| formula | system | method | remark | result |
|---|---|---|---|---|
| AlMe2(OiPr) adsorbed on fluorinated rutile TiO2(110), with 5.2 terminal F and 5.2 bridging F per nm² | coverage 0.87 per nm², intact | RPBE-D3//r2SCAN+rVV10 | not checked against measurements; depends on the slab's thickness; counts from the monomer, though the vapour can be largely dimers; the surface is metastable, as it has a lower form; at best metastable, as a reacted form is lower in r2SCAN+rVV10; a bond of the surface opens | Ead (negative values indicate attraction to the surface) -1.52 eV |
| bare m-HfO2(001) with adsorbed N2H4 | coverage 0.95 per nm², intact | r2SCAN+rVV10 in VASP | the surface is metastable, as it has a lower form | Ead (negative values indicate attraction to the surface) -2.17 eV |
| SiHCl3 on Si-terminated NbSi2(10-12) with 7.8 preadsorbed CH3 per nm² | 1.53 nm² cell | RPBE//rev-vdW-DF2 | the same calculation in rev-vdW-DF2 missed its lab check on clean surfaces; the surface itself rearranges; may include a further rebuilding of the surface | adsorption energy, with more negative values meaning stronger binding 0.20 eV |
| SiH2Cl2* on Si-terminated RhSi(011) (MnP prototype, b < a < c) at a preadsorbed F coverage of 17.7 nm⁻² | 1.58 nm² cell | optB88-vdW//rev-vdW-DF2 | the same calculation in rev-vdW-DF2 missed its lab check on clean surfaces; the surface itself rearranges; the layer rearranges into a lower form than its reference; an adsorbed state may be short-lived; the layer has a lower arrangement that the search missed; may include a further rebuilding of the surface | adsorption energy, with more negative values meaning stronger binding -0.46 eV; ΔΔE_ads vs. clean surface (positive = weaker binding) 0.09 eV |
| Al(CH3)Cl2 adsorbed on Al-terminated NiAl(100) | - | optB88-vdW//rev-vdW-DF2 | the same calculation in rev-vdW-DF2 missed its lab check | adsorption energy, with more negative values meaning stronger binding -2.64 eV; E_f (vs. Al(s), CH4(g), HCl(g), H2(g)) -4.42 eV |
| atomic Cl adsorbed on Al-terminated Al3Ta(110) precovered with 2.9 I per nm² | 1.4 nm² cell | r2SCAN+rVV10//rev-vdW-DF2 | the same calculation in rev-vdW-DF2 missed its lab check on clean surfaces | adsorption energy, with more negative values meaning stronger binding -3.69 eV; ΔΔE_ads vs. clean surface (positive = weaker binding) 0.23 eV |
| ClF3 on bare wurtzite-structured ZnO(10-10) | coverage 0.75 per nm², intact | RPBE-D3//r2SCAN+rVV10 | not checked against measurements; at best metastable, as a reacted form is lower in r2SCAN+rVV10 | Ead (negative values indicate attraction to the surface) -1.82 eV |
| Mo(CO)6 on the Si-terminated tetragonal MoSi2(112) surface at an initial H coverage of 4.8 atoms/nm² | 1.65 nm² cell | RPBE//rev-vdW-DF2 | the same calculation in rev-vdW-DF2 missed its lab check on clean surfaces | adsorption energy, with more negative values meaning stronger binding 0.28 eV |
| SiHCl3 adsorbed on Ni-terminated δ-Ni2Si(100) (axes b < a < c) precovered with 13.4 Si per nm² | 1.05 nm² cell | rev-vdW-DF2 | this method missed its lab check on clean surfaces | adsorption energy, with more negative values meaning stronger binding -0.48 eV |
| SiF4 adsorbed on Si-terminated TaSi2(10-12) precovered with 3.9 Cl per nm² | 1.53 nm² cell | RPBE//rev-vdW-DF2 | the same calculation in rev-vdW-DF2 missed its lab check on clean surfaces | adsorption energy, with more negative values meaning stronger binding 0.09 eV; ΔΔE_ads vs. clean surface (positive = weaker binding) 0.01 eV |
| chlorotrimethylsilane on the bare GaP(110) surface | coverage 0.80 per nm², intact | RPBE-D3//r2SCAN+rVV10 | the same calculation in r2SCAN+rVV10 missed its lab check | Ead (negative values indicate attraction to the surface) -0.49 eV |
| AlI adsorbed on (110)-oriented, Al/Rh-terminated RhAl after prior adsorption of 7.9 P atoms per nm² | 1.01 nm² cell | rev-vdW-DF2 | this method missed its lab check on clean surfaces; the surface itself rearranges; the layer rearranges into a lower form than its reference; the search may have missed a lower arrangement of the layer | adsorption energy, with more negative values meaning stronger binding -2.34 eV; ΔΔE_ads vs. clean surface (positive = weaker binding) 0.77 eV |
| adsorbed RhF6 on Rh(111) with preadsorbed F at 9.9 atoms/nm² | 1.01 nm² cell | RPBE//rev-vdW-DF2 | the same calculation in rev-vdW-DF2 missed its lab check on clean surfaces | adsorption energy, with more negative values meaning stronger binding -0.92 eV; ΔΔE_ads vs. clean surface (positive = weaker binding) 2.14 eV |
| O3 adsorbate on pristine zb ZnS(110), no passivation | coverage 0.82 per nm², intact | r2SCAN+rVV10 | this method missed its lab check; at best metastable, as a reacted form is lower in r2SCAN+rVV10 | Ead (negative values indicate attraction to the surface) -0.95 eV |
| B2H6 adsorbed on GaN(0001), with NH2 on three in four of the top Ga atoms and NH3 on the rest | coverage 0.95 per nm², intact | HSE06-D3//r2SCAN+rVV10 | not checked against measurements; the slab has an unscreened polarization field | Ead (negative values indicate attraction to the surface) -0.27 eV |
| HBr on the Cu(100) surface with a c(2×2) layer of Cl adatoms at fourfold hollow sites, 0.5 ML | coverage 0.99 per nm², intact | vdW-DF2 | not checked against measurements | Ead (negative values indicate attraction to the surface) -0.18 eV |